Computed values

Task: estimate the RPBE result for an isolated Cu adatom on Ru(0001) with 25% Bi in the top layer (remark: the same calculation in r2SCAN+rVV10 missed its lab check on metal adatoms; the clean slab's structure differs between functionals; the added element's arrangement is assumed).
Answer: adsorption energy from the free atom (negative if bound) -2.438 eV

Task: estimate the r²SCAN+rVV10 result for an isolated Co adatom on Co(0001) with in-surface Si at a concentration of 1/4 ML (remark: this method missed its lab check on metal adatoms; the added element's arrangement is assumed).
Answer: adsorption energy from the free atom (negative if bound) -3.344 eV

Q: What does GGA-PBEsol give for Ir adatom on Ir(1 ML)/Cu(111), pseudomorphic (remark: the same calculation in r2SCAN+rVV10 missed its lab check on metal adatoms; the adatom is partly embedded, or the surface buckles under it; the added element's arrangement is assumed)?
A: The adsorption energy from the free atom (negative if bound) is -6.322 eV.

Task: estimate the r²SCAN+rVV10 result for a single Mo adatom on one layer of pseudomorphic Cu on Rh(111) (remark: this method missed its lab check on metal adatoms; the adatom is metastable, as it's lower once it enters or rearranges the surface; it's partly embedded in the top layer; the slab's magnetism may be an artefact; the added element's arrangement is assumed).
Answer: adsorption energy from the free atom (negative if bound) -3.295 eV